Calculated properties

Calculations on CaMoO₄(001) with a Bi₄Si₃O₁₂(100) overlayer with r²SCAN+rVV10 with HSE06 band edges yield a band offset VBM(Bi₄Si₃O₁₂) − VBM(CaMoO₄) of 0.70 eV.
Calculations on Ni3Pt on amorphous HfO2 with r²SCAN with HSE06 band edges (remark: a learned potential made the glass; doubtful) yield a Φ_Bp of 3.326 eV.
Calculations on the Cr₃Si/Si(001) interface, with interfacial B with r²SCAN with HSE06 band edges (remark: this method failed its lab check) yield a Φ_Bn of 0.50 eV and a Φ_Bp of 0.62 eV.
Calculations on fluorine interstitial at the NiGe(212)/Ge(001) interface (areal density 1.55 × 10¹⁴ cm⁻²) with DFT-r2SCAN (remark: another sort of site lies lower; the contact is strongly strained; an idealized interface; this method failed its lab check) yield an energy of segregation from the germanium interior to the interface of -1.29 eV, an energy to transfer the dopant from the NiGe interior to the interface of -2.34 eV and a ΔE for impurity transfer (bulk Ge → bulk NiGe) of 1.05 eV.
With r²SCAN+rVV10 with HSE06 band edges, we obtain for the interface between NiAl(110) and diamond-type C(001) a Φ_Bn of 4.44 eV.
With r²SCAN+rVV10, we obtain for I4/mmm In(110) on Fm-3m YB12(100) an ideal work of separation of 2.15 J m⁻², a minimum atom–atom distance between film and substrate of 2.37 Å and a ΔΦ (In relative to YB₁₂) of -1.02 eV.
Calculations on the NbTe₄(110)/Ti₂InN(101̄0) interface with r²SCAN+rVV10 yield an ideal work of separation of 0.89 J m⁻², a minimum atom–atom distance between film and substrate of 2.73 Å and a ΔΦ (NbTe₄ relative to Ti₂InN) of 0.36 eV.
With DFT-r2SCAN, we obtain for AlIr/HfO₂ (remark: a learned potential made the glass; this method failed a lab check: effective work function on HfO₂) a gate electrode EWF of 3.928 eV.
With r²SCAN+rVV10, we obtain for the Ta₂Te₃(201̄)/MgAu(100) interface an ideal work of separation of 0.98 J m⁻², a minimum atom–atom distance between film and substrate of 2.70 Å and a ΔΦ (Ta₂Te₃ relative to MgAu) of 1.39 eV.
With r²SCAN+rVV10, we obtain for P63/mmc Cr2AlC(10-10) on I41/amd ScPO4(100) (remark: this method failed a lab check: work of separation) an ideal work of separation of 0.51 J m⁻².
Calculations on a CaZr₀.₇₅Sn₀.₂₅O₃/KTaO₃ heterostructure on a (001) SrTiO₃ substrate with a dielectric-dependent hybrid + SOC yield a band offset VBM(CaZr₀.₇₅Sn₀.₂₅O₃) − VBM(KTaO₃) of -0.173 eV, a calculated band gap E_g of CaZr₀.₇₅Sn₀.₂₅O₃ of 6.589 eV and a calculated band gap E_g of KTaO₃ of 3.854 eV.
With r²SCAN+rVV10, we obtain for P-4m2 Ga2AsP(112) [zincblende (110)] on F-43m SiGe(110), fit 2 (remark: not checked against measurements) a band offset VBM(Ga₂AsP) − VBM(SiGe) of -0.48 eV and a band offset CBM(Ga₂AsP) − CBM(SiGe) of 0.23 eV.
With DFT-r2SCAN, we obtain for crystalline MoTaC₂/Al₂O₃, with 7 interfacial O atoms per nm² (remark: a learned potential made the glass; this method failed its lab check) a gate electrode EWF of 5.078 eV.
With r²SCAN+rVV10, we obtain for the Pt₃Ge(112)/KLaO₂(101̄4) interface (remark: this method failed a lab check: work of separation) an ideal work of separation of 1.34 J m⁻².
With r²SCAN+rVV10, we obtain for the interface between NiAl(110) and YAlO₃(100) an equilibrium interface separation d_eq of 1.89 Å.
Calculations on the KSnAs(101̄0)/Ca₄As₂O(101) interface with r²SCAN+rVV10 yield an ideal work of separation of 0.87 J m⁻², a minimum atom–atom distance between film and substrate of 2.68 Å and an interface dipole Δ of 0.49 eV.
Calculations on Sn₃Hf/Al₂O₃ with DFT-r2SCAN (remark: a learned potential made the glass) yield a separated-electrode WF of 4.289 eV and an unrelaxed interfacial separation energy per unit area of 0.626 J m⁻².
Calculations on the ScPd₂Ga/O-terminated diamond(111) interface with DFT-r2SCAN yield an interfacial energy per unit area (γ_int) of -5.10 J m⁻².
Calculations on the MgSe(100)/LiOH(001) interface with r²SCAN+rVV10 yield an ideal work of separation of 0.33 J m⁻², a minimum atom–atom distance between film and substrate of 2.04 Å and an interface dipole Δ of 2.14 eV.
With r²SCAN+rVV10, we obtain for Fm-3m YSe(100) on R-3m Sr3V2O8(0001) a minimum atom–atom distance between film and substrate of 2.17 Å and an interface dipole Δ of 2.16 eV.
Calculations on the RbTbSe₂(101̄4)/rhombohedral Al₂O₃(0001) interface with r²SCAN+rVV10 yield an ideal work of separation of 1.16 J m⁻², a minimum atom–atom distance between film and substrate of 2.40 Å and an interface dipole Δ of -0.22 eV.
With r²SCAN+rVV10 with HSE06 band edges, we obtain for AgAlSe₂(103) with a SrMg₂N₂(0001) overlayer a band offset VBM(SrMg₂N₂) − VBM(AgAlSe₂) of 1.45 eV and a band offset CBM(SrMg₂N₂) − CBM(AgAlSe₂) of 2.08 eV.
Calculations on monolayer WS₂ stacked on monolayer MoTe₂ with HSE06 with r²SCAN's spin-orbit shift yield a calculated band gap E_g of MoTe₂ of 1.367 eV and a calculated band gap E_g of WS₂ of 2.044 eV.
Calculations on the VPt₂/ZnO(0001̄) interface with r²SCAN with HSE06 band edges (remark: this method failed its lab check) yield a Φ_Bn of 0.02 eV and a Φ_Bp of 2.48 eV.